rev-vdW-DF2 run on La2PtCu3Al4 [P-4m2], Cd substituting for Al (site 2 of 3), 1 in 16 (remark: doubtful: it includes the strain energy of another functional's geometry) finished: substitution energy E_sub = 0.74 eV
HSE06 run on GeRhSi2Sr [I4mm, no. 107], gallium substitutional on silicon (Ga_Si), on 1 of 10 sublattice sites finished: substitution energy E_sub = 0.04 eV
PBEsol run on Pt3S5Se, aluminum substitutional on platinum (Al_Pt) (next to 6 S) in a sheet, on 1 of 9 sublattice sites finished: substitution energy E_sub = -0.71 eV
PET-MAD-S 1.6 (machine-learned potential) run on Se4Ta2Te2W [P3m1, no. 156], arsenic substitutional on selenium (As_Se) (site 2 of 4), on 1 of 16 sublattice sites (remark: doubtful: it includes the strain energy of another functional's geometry) finished: substitution energy E_sub = 1.45 eV
MACE-MPA-0 (machine-learned potential) run on β-MnNi, rhodium substitutional on nickel (Rh_Ni), on 1 of 16 sublattice sites finished: substitution energy E_sub = -0.22 eV
r2SCAN run on Sn2Ge2Si3 [Cm], Pb substituting for Si (site 4 of 6), 1 in 18 finished: substitution energy E_sub = 0.36 eV
r2SCAN run on ordered Ga0.125Al0.875P [P-42m, no. 111], mercury substitutional on aluminum (Hg_Al) (site 2 of 4), on 1 of 14 sublattice sites finished: substitution energy E_sub = 2.70 eV
PBEsol run on Zr3TiN [R-3m], O substituting for N, 1 in 7 finished: substitution energy E_sub = -1.99 eV
r2SCAN+D3(BJ) run on NbSe2 [P6_3/mmc, no. 194], lutetium substitutional on niobium (Lu_Nb) (site 2 of 2), on 1 of 12 sublattice sites finished: substitution energy E_sub = -0.70 eV
r2SCAN+SOC run on Sc3Te4 [Pbam], I substituting for Te (4-fold site), 1 in 16 (remark: doubtful: it includes the strain energy of another functional's geometry) finished: substitution energy E_sub = 0.29 eV
r2SCAN run on Rh3V [Pm-3m, no. 221], silver substitutional on rhodium (Ag_Rh), on 1 of 24 sublattice sites finished: substitution energy E_sub = 1.61 eV
PBEsol run on CNb2 [P-3m1, no. 164], germanium substitutional on carbon (Ge_C), on 1 of 9 sublattice sites finished: substitution energy E_sub = 3.78 eV